Computed values

Formula  Symmetry  Theory  net spin moment [μB per atom]
rhombohedral O$_3$PPu$_3$  R$\bar{3}$  r2SCAN meta-GGA  2.14
orthorhombic CCr$_3$Ga  Cmcm  r2SCAN meta-GGA  0.00
SrCuF4  I41/a  r2SCAN meta-GGA  0.00
triclinic Cl$_8$Cu$_2$KTc  P$\bar{1}$  r²SCAN+rVV10  0.00
CsKPuF6  P-31c  r²SCAN+U  0.44
tetragonal FeMoTi$_2$  P4/mmm  r2SCAN meta-GGA  0.00
Ba5VN5  C2/m  r²SCAN+rVV10  0.00
monoclinic La$_2$SiSn  P2$_1$/m  r2SCAN meta-GGA  0.00